Computed values

Q: What does rev-vdW-DF2 give for the oxygen atom adsorbed on the Al termination of NiAl(100) (O areal density 1.5 nm⁻², minimum-energy site)?
A: The frozen-host frequency of the lowest-lying of the three vibrational modes of the oxygen atom is 115 cm-1, the O vib. freq. (fixed host, 2nd highest of 3 modes) is 533 cm-1 and the largest of the three oxygen vibration frequencies in the rigid-lattice approximation is 542 cm-1.

Task: estimate the rev-vdW-DF2 result for subsurface interstitial O under the Pd(111) surface (the most weakly bound atom of an adsorbed layer of 5.0 O atoms/nm² (3 per cell), with the others left on the surface, most stable site up to 2.15 Å deep).
Answer: frozen-host frequency of the lowest-lying of the three vibrational modes of the oxygen atom 431 cm-1, O vib. freq. (fixed host, 2nd highest of 3 modes) 547 cm-1 and largest of the three oxygen vibration frequencies in the rigid-lattice approximation 624 cm-1

Q: What does r2SCAN meta-GGA give for an added oxygen atom in amorphous Ru$_{50}$Zr$_{50}$ (in one cell, at the highest saddle of the easiest endless path, with nearby atoms Zr 2.07, Zr 2.10, Ru 2.11, Ru 2.13 Å away) (remark: a learned potential made the glass; no mode is imaginary here, as the unstable one also moves the host)?
A: The O vib. freq. (lowest of 3, fixed host) is 111 cm-1, the intermediate of the three vibrational eigenfrequencies of the O atom in a static host is 413 cm-1 and the highest of the three local vibrational mode (LVM) frequencies of O in the frozen host is 542 cm-1.

Q: What does rev-vdW-DF2 give for an adsorbed O atom on TiSi(210) with mixed Si–Ti termination (axes b < c < a, 1.0 O atoms/nm², most stable site)?
A: The frozen-host frequency of the lowest-lying of the three vibrational modes of the oxygen atom is 310 cm-1, the O vib. freq. (fixed host, 2nd highest of 3 modes) is 398 cm-1 and the largest of the three oxygen vibration frequencies in the rigid-lattice approximation is 535 cm-1.

Q: What does rev-vdW-DF2 give for Co/Si-terminated CoSi$_2$(110) with O at the transition state for inward diffusion (most weakly bound O adatom at a coverage of 9.9 atoms/nm² (8 per cell), the rest remaining adsorbed, between its most stable surface site and its most stable subsurface site within 2.15 Å of the surface) (remark: the saddle leads to a state with a displaced host atom)?
A: The lower transverse-mode frequency of oxygen in the rigid-lattice approximation is 350 cm-1 and the upper transverse-mode frequency of oxygen in the rigid-lattice approximation is 600 cm-1.